| formula | symmetry | system | functional | remark | residual resistivity of one spin channel alone (spin parallel to the starting moments) [μΩ cm] | residual resistivity of one spin channel alone (spin antiparallel to the starting moments) [μΩ cm] |
|---|---|---|---|---|---|---|
| cubic nickel monoaluminide | Pm3̄m | random substitution of aluminum by tantalum, 6.1 per 100 lattice sites, or 12% of the Al sites, begun with parallel moments, atoms at rest, averaged over directions | PBEsol + Kubo-Greenwood | - | 130 | 130 |
| orthorhombic scandium monosilicide | Cmcm | Si lattice sites left vacant at random, 6.2 per 100 lattice sites, or 12% of the Si sites, begun with parallel moments, atoms at rest, averaged over directions | PBEsol + Kubo-Greenwood | from only two cells; relaxed without spin | 240 | 240 |
| cubic ruthenium aluminide | Pm3̄m | site-exchange disorder, long-range order parameter 0.00, where 1 is ordered and 0 random, begun with parallel moments, atoms at rest, averaged over directions | LDA + Kubo-Greenwood on PBEsol geometries | not checked against measurements; a cell changed shape, which a film might not allow; it may no longer have this structure; relaxed without spin | 360 | 360 |